Crystal	Functional	Remark	Hopping barrier in the direction with the second-lowest diffusion barrier [eV]
single Au adatom on clean NiSi(010) (Pnma setting with b as the shortest axis)	r2SCAN+rVV10	this method missed its lab check on barriers; a lower route may have been missed; the thin slab distorts; the surface is metastable, as it has a lower form	1.262